{"compound": "MgLuNO", "space_group": "Pmma", "method": "SevenNet-l3i5 (machine-learned potential)", "average volume per atom [Å^3/atom]": 13.7}